Within r²SCAN+rVV10, Cs2SeBr4Cl2 (I4/mmm) (for T = 300 K) is found to have a frequency at 50% cumulative lattice thermal conductivity of 34 cm⁻¹ and a frequency at 90% cumulative lattice thermal conductivity of 248 cm⁻¹.
Within r²SCAN, NdCrS3 (Pnma) (for T = 600 K) is found to have a frequency at 50% cumulative lattice thermal conductivity of 61 cm⁻¹ and a frequency at 90% cumulative lattice thermal conductivity of 184 cm⁻¹.
Within r²SCAN, CuMg2AlSe4 (I-42m) (for T = 600 K) is found to have a frequency at 50% cumulative lattice thermal conductivity of 36 cm⁻¹ and a frequency at 90% cumulative lattice thermal conductivity of 100 cm⁻¹.
Sr2Pt3O9 (I23) (for T = 300 K) was studied in r²SCAN, where its frequency at 50% cumulative lattice thermal conductivity equals 42 cm⁻¹ and its frequency at 90% cumulative lattice thermal conductivity equals 112 cm⁻¹.
Sr3Ga3TaSi2O14 (P321) (at 300 K) was studied in r²SCAN, where its frequency at 50% cumulative lattice thermal conductivity equals 52 cm⁻¹ and its frequency at 90% cumulative lattice thermal conductivity equals 227 cm⁻¹.
Cr4GeTe8 (F-43m) (for T = 300 K) was studied in r²SCAN+rVV10, where its frequency at 50% cumulative lattice thermal conductivity equals 31 cm⁻¹ and its frequency at 90% cumulative lattice thermal conductivity equals 66 cm⁻¹.
barium platinate (BaPtO3) (P6_3mc) (for T = 600 K) was studied in r²SCAN, where its frequency at 50% cumulative lattice thermal conductivity equals 158 cm⁻¹ and its frequency at 90% cumulative lattice thermal conductivity equals 306 cm⁻¹.
Bi8Se9 (R-3m) (for T = 300 K) was studied in r²SCAN+rVV10, where its frequency at 50% cumulative lattice thermal conductivity equals 34 cm⁻¹ and its frequency at 90% cumulative lattice thermal conductivity equals 94 cm⁻¹.